## HgCPN (#11)
DFT-LDA results
remark: doubtful: it includes the strain energy of another functional's geometry
HgCN2–HgCP2 mixing energy (P21/c endmembers as reference): -162.3 meV/atom

## NbSi2 (#63)
r2SCAN-L results
electronic density of states near the Fermi level (within about 0.2 eV): 0.408 states/eV per atom

## Cs5F4Cl (C2/m), +3.38% shear strain between [100] and [010]
DFT-LDA results
calculated bandgap: 5.31 eV

## In4GaN5 (#119)
r2SCAN meta-GGA results
formation energy per atom: -0.16 eV per atom

## Ga2In2P2SbAs (#3)
BLYP results
volume: 28.5 A^3/atom

## double perovskite NbLa2LiO6
DFT (PBEsol) results
Debye temperature from elastic wave velocities: 423.8 K

## IrRbNaKH6 (#216)
DFT-LDA results
calculated lowest direct band-gap energy E_dir: 3.586 eV

## IrVO4 (#65)
r2SCAN+SOC results
net magnetization: 0.11 μB per atom

## ThMg2S4 (#65)
DFT (PBEsol) results
volume: 22.2 A^3/atom

## Ag2TeI4 (#87)
DFT-LDA results
remark: doubtful
reciprocal of the direction-averaged inverse hole effective mass: 1.466 m_0

## BiIn2NaI6 (#146)
vdW-DF3-opt2 results
reciprocal of the direction-averaged inverse hole effective mass: 4.118 m_0

## K2PbSnCl6 (R3)
DFT (PBEsol) results
electron effective mass m*: 0.73 m_0